Calculated properties

Y₄Rh₇As₆ [Im-3m, cubic], (110) surface plane by DFT (r2SCAN) → surface energy per unit area 1.5 J m⁻²
SrMgF₄ [P2₁, monoclinic], (110) surface plane by DFT (r2SCAN) → surface energy per unit area 0.6 J m⁻²
double perovskite La₂ZnTiO₆, (10-1) surface plane by r²SCAN+rVV10 → surface energy per unit area 1.4 J m⁻²
Zn16Si16Sb31N [C2], (10-1) surface by DFT (r2SCAN) → surface energy per unit area 0.7 J m⁻²
Y₂Ru₂Ga [Immm, orthorhombic], (013) surface plane by DFT (r2SCAN) → surface energy per unit area 1.5 J m⁻²
Ti₃NbAl₂ [P-3m1, trigonal], (10-13) surface plane by DFT (r2SCAN) → surface energy per unit area 2.1 J m⁻²
Hf₂In₄Ga [P4/mbm, tetragonal], (110) surface plane by DFT (r2SCAN) → surface energy per unit area 1.2 J m⁻²
Mg₈Ga₁₆Si₈As₃₁P [Cm, monoclinic], (010) surface plane by DFT (r2SCAN) → surface energy per unit area 0.7 J m⁻²